{"formula": "C16H11CdIN2O", "sg": "P-1", "xc": "r2SCAN+rVV10", "45 component of the elastic stiffness tensor in Voigt notation [GPa]": -0.6, "46 component of the elastic stiffness tensor in Voigt notation [GPa]": 0.1, "56 component of the elastic stiffness tensor in Voigt notation [GPa]": -0.7}
{"formula": "Ga2Pd4YCa", "sg": "#187", "xc": "DFT (r2SCAN)", "E_f [eV per atom]": -0.83}
{"formula": "Eu2Sc2Sn2O", "sg": "I4/mmm", "xc": "DFT (r2SCAN)", "Eu local moment [μ_B]": 6.74, "Sn local moment [μ_B]": -0.05}
{"formula": "Ca4GeP4", "sg": "#137", "xc": "hybrid DFT (HSE06)", "calculated Eg (direct) [eV]": 0.80, "calculated band gap including spin-orbit coupling [eV]": 0.79}
{"formula": "RhSc2Y", "sg": "#62", "xc": "DFT (r2SCAN)", "electronic DOS at the Fermi energy [per eV per atom]": 0.93}
{"formula": "PdIrHf2", "sg": "#225", "xc": "DFT (r2SCAN)", "mean Bader charge on hafnium atoms [e]": 1.69, "mean Bader charge on iridium atoms [e]": -2.19, "mean Bader charge on palladium atoms [e]": -1.20}
{"formula": "ZnAu2Ag2", "sg": "#15", "xc": "DFT (r2SCAN)", "Ag 4d orbital occupancy per atom": 9.9, "occupied Ag 4d band center relative to the Fermi level [eV]": -4.86, "Au 5d orbital occupancy per atom": 9.8, "occupied Au 5d band center relative to the Fermi level [eV]": -4.56, "Zn 3d orbital occupancy per atom": 10, "occupied Zn 3d band center relative to the Fermi level [eV]": -7.68}
{"formula": "YNiCu3", "sg": "Cmcm", "xc": "DFT (r2SCAN)", "E_f [eV per atom]": -0.15}
{"formula": "C17H12BrClN2O", "sg": "#2", "xc": "r2SCAN+rVV10", "hole effective mass mh* at 4° from [100] [m0]": 1.3, "hole mass along an axis tilted 13° from [011] [m0]": 14}
{"formula": "MgMoFe4", "sg": "F-43m", "xc": "DFT (r2SCAN)", "relative change in magnetic moment per unit volumetric strain, (dM/M)/(dV/V)": 1.32, "bulk modulus −V(∂P/∂V) [GPa]": 136}
{"formula": "Sn2NaCsBr6", "sg": "#146", "xc": "r2SCAN+rVV10", "hull distance [meV per atom]": 62, "cohesive energy of the solid [eV per atom]": 3.02, "ρ_calc [g/cc]": 3.97, "DFT+SOC formation energy [eV per atom]": -1.235}
{"formula": "Ag2Pd5Fe", "sg": "#139", "xc": "DFT (r2SCAN)", "Fe–Pd nearest-neighbor distance [Å]": 2.69, "shortest Pd–Pd bond length [Å]": 2.69, "shortest Ag–Ag bond length [Å]": 2.81}
{"formula": "GaInCu2O4", "sg": "#164", "xc": "DFT (r2SCAN)", "bandgap (r2SCAN, SOC not included) [eV]": 0.80}
{"formula": "CaTiP2O8", "sg": "#164", "xc": "DFT (r2SCAN)", "P–O nearest-neighbor distance [Å]": 1.50, "Ti–O nearest-neighbor distance [Å]": 1.93, "Ca–O nearest-neighbor distance [Å]": 2.54}
{"formula": "HfTi5Ru4", "sg": "P4/mmm", "xc": "DFT (r2SCAN)", "ε2 at 3 eV excluding the intraband (Drude) term": 25, "ε2 at 5 eV excluding the intraband (Drude) term": 13}
{"formula": "NiMnO2H2Cl2", "sg": "#156", "xc": "hybrid DFT (HSE06)", "calculated Eg (direct) [eV]": 3.68}